Computed values

Task: estimate the r2SCAN+rVV10 result for K3Ga3As4 (Pnna).
Answer: nearest-neighbour Ga–As distance 2.45 Å, nearest-neighbour K–Ga distance 3.18 Å and nearest-neighbour K–As distance 3.26 Å

Q: What does DFT-r2SCAN give for tetragonal CaGa<sub>4</sub> (I4/mmm)?
A: The ħω_p is 4.99 eV, the v<sub>F</sub>,rms is 10.5 ×10⁵ m/s, the electrical resistivity times electron MFP is 22.0 ×10⁻¹⁶ Ω m², the minimum plasma frequency is 2.94 eV, the ω<sub>p</sub>,max is 5.75 eV and the ρ × λ (best axis) is 17.2 ×10⁻¹⁶ Ω m².

Task: estimate the r2SCAN+rVV10 shifted to the HSE06 gap result for cubic Ba<sub>2</sub>AgSb (Fm-3m).
Answer: long-wavelength index of refraction 4.58, ε<sub>∞</sub> 21.0, refractive index at a wavelength of 589 nm 2.95, direct optical absorption onset E<sub>onset</sub> at 1 μm⁻¹ 0.90 eV, computed offset of the absorption onset above the band gap 0.42 eV and direct optical absorption onset E<sub>onset</sub> at 10 μm⁻¹ 0.92 eV

Q: What does DFT-r2SCAN give for rhombohedral NiAgSn<sub>6</sub> (R-3)?
A: The bare Drude plasma energy is 5.49 eV, the lowest bare plasma energy over all polarisations is 5.21 eV, the lowest bulk plasmon energy is 13.03 eV, the quasi-static Q<sub>LSPR</sub> (−ε<sub>1</sub>/ε<sub>2</sub>) at 633 nm is 0.98, the total solar absorptance of an opaque surface is 21 % and the daylight transmittance of a 10 nm film is 13 %.

Task: estimate the r2SCAN+rVV10 result for triclinic C<sub>20</sub>H<sub>20</sub>N<sub>2</sub>NiO<sub>10</sub> (P-1).
Answer: local magnetic moment on Ni 1.67 μ_B

Q: What does DFT-r2SCAN give for orthorhombic YZn<sub>3</sub> (Cmcm)?
A: The average volume of yttrium atoms by Bader partitioning is 16.1 Å^3 and the average volume of zinc atoms by Bader partitioning is 18.6 Å^3.

Task: estimate the r2SCAN+rVV10 result for orthorhombic BaSrRhP (Amm2).
Answer: elastic constant C<sub>44</sub> 22.5 GPa, elastic constant C<sub>55</sub> 10.1 GPa and elastic constant C<sub>66</sub> 14.8 GPa

Task: estimate the DFT-r2SCAN result for tetragonal Ca<sub>2</sub>Ni<sub>6</sub>P<sub>5</sub> (I4/mmm).
Answer: nearest-neighbour Ni–P distance 2.25 Å and nearest-neighbour Ca–P distance 2.95 Å

Task: estimate the DFT-r2SCAN result for monoclinic La<sub>2</sub>Y<sub>3</sub>Ir<sub>2</sub> (C2/m).
Answer: average volume of lanthanum atoms by Bader partitioning 29.8 Å^3, average volume of yttrium atoms by Bader partitioning 22.4 Å^3 and average volume of iridium atoms by Bader partitioning 36.2 Å^3

Q: What does DFT-r2SCAN give for rhombohedral Np<sub>2</sub>MnIr<sub>3</sub> (R-3m)?
A: The average volume of neptunium atoms by Bader partitioning is 18.8 Å^3, the average volume of manganese atoms by Bader partitioning is 11.3 Å^3 and the average volume of iridium atoms by Bader partitioning is 19.6 Å^3.

Task: estimate the r2SCAN+U+rVV10 result for trigonal TlMnCrCl<sub>6</sub> (P312).
Answer: magnetic moment 0.89 Bohr magnetons per atom

Task: estimate the DFT-r2SCAN result for trigonal La<sub>6</sub>Cu<sub>6</sub>O<sub>17</sub> (P312).
Answer: average volume of lanthanum atoms by Bader partitioning 18.4 Å^3, average volume of copper atoms by Bader partitioning 11.4 Å^3 and average volume of oxygen atoms by Bader partitioning 13.3 Å^3